Calculated properties

[rev-vdW-DF2] CH₃C(CH)CC(CH₂)CH₃* + O* → CH₃C(CH)CC(CH)CH₃* + OH* step on the (101̄1) surface of Ru (remark: not checked against measurements): reaction energy E_rxn, non-interacting separate adsorbates = 0.17 eV
[r²SCAN+rVV10] hydrogenated amorphous silicon nitride (SiN:H) with 20% H (modelled as Si44N62H26), reaction Si-H + HF → Si-F + H2 of one molecule with one Si-H bond, at one 1.48 Å bond picked for a low transition state, with the attacked Si bonded to H at 1.48, N at 1.69, N at 1.72 and N at 1.78 Å, and the leaving H to 1 Si (remark: this method missed its lab check on reaction energies; the glass is a bond-switching model): E(reacted glass) + E(gas-phase by-product) − E(pristine glass) − E(gas-phase reactant) = -1.57 eV
[rev-vdW-DF2] elementary step Al(CH₃)BrCl* → AlBrCl* + CH₃* on Al-terminated γ-phase TiAl(110) (remark: this method puts whole depositions too far uphill): reaction energy E_rxn, non-interacting separate adsorbates = 0.30 eV
[r²SCAN+rVV10] bare Co(0001) surface, reaction BuSH → SBu* + H* (by S-H scission; BuSH = butanethiol), 0.84 nm² supercell (remark: not checked against measurements): energy of the adsorbed products relative to the separated reactants = -2.66 eV
[optB88-vdW//rev-vdW-DF2] elementary step C₂H₂_ad → 2 CH_ad on Al-terminated Al₃Ta(110) (remark: not checked against measurements): reaction energy E_rxn, non-interacting separate adsorbates = 0.04 eV
[r²SCAN+rVV10//rev-vdW-DF2] the reaction MoOBr* → MoO* + Br* on Mo(110) (remark: this method puts whole depositions too far uphill): reaction energy E_rxn, non-interacting separate adsorbates = 0.09 eV
[optB88-vdW//r²SCAN+rVV10] amorphous SiO₂ with 4.1×10¹⁴ OH/cm², reaction O-H* + Mo(NtBu)2(NMe2)2 → O-Mo(NtBu)2(NMe2)* + HNMe2 (Mo(NtBu)2(NMe2)2 = bis(tert-butylimido)bis(dimethylamido)molybdenum) at a full inhibitor layer of acetic acid (bound by AcOH + OH* → C2H3O2* + H2O; 3.4 per nm²), less one molecule per cell,, 1.45 nm² supercell (remark: not checked against measurements; one patch of a glass that a learned potential made; the slab has a lower form): energy of the adsorbed products relative to the separated reactants = -1.84 eV
[r²SCAN+rVV10] disordered RuO2 layer on Ru(0001), with 3.8 OH per nm² (a model of ruthenium's native oxide), reaction O-[C3H9Si]* + MoCl5 → O-MoCl4* + [C3H9Si]Cl at a full inhibitor layer of (dimethylamino)trimethylsilane (bound by SiMe3(NMe2) + H* → SiC3H9* + C2H7N; 2.5 per nm²), 1.57 nm² cell (remark: not checked against measurements; one patch of a glass that a learned potential made; other bonds change too): energy of the adsorbed products relative to the separated reactants = -1.89 eV, overall reaction energy, separated reactants to separated products = -1.55 eV
[r²SCAN+rVV10//rev-vdW-DF2] the reaction Co(PF3)* → Co* + PF3* on Si-terminated CoSi2(111) (remark: this method puts whole depositions too far uphill): reaction energy E_rxn, non-interacting separate adsorbates = 0.17 eV
[rev-vdW-DF2//r²SCAN+rVV10] amorphous Al₂O₃ with 7.2×10¹⁴ OH/cm², reaction Mo(CO)6 → Mo(CO)5* + CO at a full inhibitor layer of iodoethane (bound by EtI + H* → C2H5* + HI; 4.5 per nm²), less one molecule per cell,, 1.11 nm² supercell (remark: not checked against measurements; one patch of a glass that a learned potential made; the separated products may be too high; the slab has a lower form): overall reaction energy, separated reactants to separated products = 0.71 eV
[rev-vdW-DF2] reaction SiHOCH(CH2N(CH3)2)(CH3)* → dmap* + SiH* on Ni/Si-terminated NiSi(010) (axes b < a < c), dmap: 1-dimethylamino-2-propoxide (remark: not checked against measurements): reaction energy E_rxn, non-interacting separate adsorbates = -0.45 eV
[optB88-vdW//r²SCAN+rVV10] bare Ir(111), reaction BuSH → SBu* + H* (by S-H scission; BuSH = butanethiol), 1.02 nm² cell (remark: not checked against measurements): energy of the adsorbed products relative to the separated reactants = -2.36 eV